## Ba2PtGa (space group #160)
r2SCAN+rVV10 results
logarithmic derivative of the magnetic moment with respect to volume: -2.54
B: 13.9 GPa